Q: What does r²SCAN give for YScInN$_{3}$ [P3m1] (under biaxial strain of -3% in the (0001) plane, other dimensions fixed)?
A: The avg. NN distance r$_{NN}$ is 2.276 angstrom, the d$_{min}$(Sc–first shell) is 2.229 angstrom and the longest Sc bond length in the first coordination shell is 2.276 angstrom.

Q: What does rVV10 give for Y$_{3}$B$_{2}$ [R-3m]?
A: The mean atomic volume is 23.0 Å3/atom.

Q: What does LDA give for ordered Si$_{2.5}$Ge$_{0.5}$C$_{2}$ [Cm]?
A: The E$_{f}$ is 0.03 eV/atom.

Task: estimate the r²SCAN result for BeHgMg$_{2}$Se$_{4}$ [R3m] (cell parameters taken from BeHgMg$_{2}$S$_{4}$).
Answer: avg. NN distance r$_{NN}$ 2.338 angstrom and average Se-site bond length (first coordination sphere) 2.407 angstrom

Task: estimate the rVV10 result for TlGaSSe [C2/m] (remark: without LO-TO splitting).
Answer: highest-frequency Γ mode without LO–TO splitting 282 1/cm

Task: estimate the MACE-MPA-0 (machine-learned potential) result for ZnInGaTe$_{2}$Se$_{2}$ [C2].
Answer: E$_{f}$ -0.51 eV/atom

Task: estimate the HSEsol result for WPd$_{2}$ [Immm] (under biaxial strain of +3% in the (001) plane, other dimensions fixed) (remark: without LO-TO splitting).
Answer: highest-frequency Γ mode without LO–TO splitting 220 1/cm

Task: estimate the PBEsol result for YZrIn [I4mm].
Answer: mean atomic volume 24.6 Å3/atom

Q: What does PBEsol give for Ca$_{2}$Rh$_{3}$Cd [R-3m]?
A: The mean atomic volume is 18.5 Å3/atom.

Task: estimate the HSE06 result for LaAuSb$_{2}$ [P4/nmm].
Answer: density of electronic states g(E) within roughly 0.2 eV on either side of the Fermi level 0.194 states/eV per atom

Q: What does PBEsol give for Fe$_{3}$In [Pm-3m]?
A: The mean atomic volume is 13.2 Å3/atom.

Q: What does LDA give for Ge$_{3}$Se$_{5}$O [P1]?
A: The m$_{h}$* (harmonic average over directions) is 0.877 m_e.

Q: What does HSE06 give for YCo$_{4}$Ga [F-43m] (ε = -3% along [001], all other strain components zero)?
A: The calculated bandgap is 0.00 eV.

Task: estimate the rev-vdW-DF2 result for Ti2MoAlC2 [P63mc].
Answer: mean atomic volume 12.3 Å3/atom

Q: What does LDA give for Ag$_{2}$ZnSiSSe$_{3}$ [Cm] (-1.6% isotropic strain within the (100) plane)?
A: The strain energy is 3.893 meV per atom and the average of the two in-plane principal stresses (tension taken as positive) is -1.729 GPa.

Q: What does r²SCAN give for w-BN [P63mc] (-1.2% uniaxial strain along [11-20])?
A: The strain energy is 2.731 meV per atom and the stress along the uniaxial loading direction (positive for tension) is -11.86 GPa.

Q: What does r²SCAN give for CaIrGe2 [R-3m]?
A: The E$_{f}$ is -0.57 eV/atom.

Q: What does PBEsol give for Ti$_{3}$PtN [Pm-3m]?
A: The minimum optical phonon frequency ω$_{min}$ at the Γ point (imaginary modes negative) is 115.9 1/cm.

Task: estimate the r²SCAN result for HfO2 [P42/nmc] (+3% biaxial strain in the (110) plane, other dimensions held).
Answer: avg. NN distance r$_{NN}$ 2.056 angstrom, d$_{min}$(Hf–first shell) 2.056 angstrom and longest Hf bond length in the first coordination shell 2.471 angstrom

Q: What does SOGGA give for TaNbAl [I4mm]?
A: The density of electronic states g(E) within roughly 0.2 eV on either side of the Fermi level is 1.008 states/eV per atom and the Fermi velocity averaged over the Fermi surface is 2.874 10⁵ m/s.

Task: estimate the RPA@r2SCAN result for ScMoV4 [F-43m].
Answer: E$_{f}$ 0.12 eV/atom

Task: estimate the r2SCAN+SOC result for Ta5Si [Cmmm].
Answer: density of electronic states g(E) within roughly 0.2 eV on either side of the Fermi level 0.649 states/eV per atom

Q: What does r2SCANh give for HgZn$_{2}$CdSSe$_{3}$ [Cm] (-1.5% isotropic strain within the (001) plane)?
A: The calculated smallest valence-to-conduction band gap at the same k-point is 1.306 eV.

Task: estimate the optB88-vdW result for BaAu$_{3}$Ge [I4mm].
Answer: density of electronic states g(E) within roughly 0.2 eV on either side of the Fermi level 0.423 states/eV per atom

Q: What does PET-MAD-S 1.6 (machine-learned potential) give for Rb$_{2}$Hg$_{2}$TeSe [C2/m]?
A: The E$_{f}$ is -0.74 eV/atom.

Task: estimate the vdW-DF2 result for ZnN$_{2}$F$_{2}$ [C2/m] (P = 0.5 GPa).
Answer: mean atomic volume 14.5 Å3/atom

Q: What does r²SCAN give for MnAlSi [P4/nmm]?
A: The mean atomic volume is 13.9 Å3/atom.

Task: estimate the B1WC result for In$_{2}$SnTe$_{5}$ [P1].
Answer: calculated bandgap 0.84 eV

Task: estimate the PBEsol result for BaFeO3 [Pm-3m] (-1.5% biaxial strain in the (001) plane).
Answer: density of electronic states g(E) within roughly 0.2 eV on either side of the Fermi level 0.226 states/eV per atom, spin polarization P close to the Fermi level -24.66 %, largest single-site spin moment (m$_{max}$) 2.721 μ_B, strain energy 5.149 meV per atom and average of the two in-plane principal stresses (tension taken as positive) -4.833 GPa

Q: What does HSE06 give for ordered Ba$_{1.5}$Sr$_{1.5}$Zn [Immm]?
A: The density of electronic states g(E) within roughly 0.4 eV on either side of the Fermi level is 0.922 states/eV per atom, the Voigt–Reuss–Hill shear modulus is 9.75 GPa, the E$_{Hill}$ is 23.60 GPa, the highest phonon frequency at q = 0 for the cell used in the calculation is 103.6 1/cm, the formation energy referenced to the P4/mmm phases of Sr$_{3}$Zn and Ba$_{3}$Zn is -2.220 meV per atom and the isotropic Poisson ratio (VRH) is 0.210.

Task: estimate the PBEsol result for BaIrNiCu [R3m] (+1.6% isotropic strain within the (0001) plane).
Answer: minimum optical phonon frequency ω$_{min}$ at the Γ point (imaginary modes negative) 46.02 1/cm

Task: estimate the Tersoff (force field) result for wurtzite GaN (+2% isotropic strain within the (10-10) plane).
Answer: strain energy 10.26 meV per atom and average of the two in-plane principal stresses (tension taken as positive) 7.140 GPa